DFT results

Q: What does HSE06 give for V_O + F near the interface of a-ZrO2 on a-Al2O3 (0.1 Å into the amorphous Al2O3 from interface 1) (remark: one site in one model; not checked against measurements)?
A: The E_B, positive when bound, relative to interstitial F 5.5 Å deep in amorphous Al2O3, E_F = E_CBM of amorphous ZrO2 is -0.12 eV.